DFT results

## Mo_Al substitution at the Σ5 (310)[001] STGB in Cu3Au-type Al₃Sc, with 0.95 solute atoms per square nanometre
r2SCAN results
shortest Mo-Al distance: 2.56 Å
shortest Mo-Sc distance: 3.09 Å
expansion normal to the boundary, relative to the clean one: -0.01 Å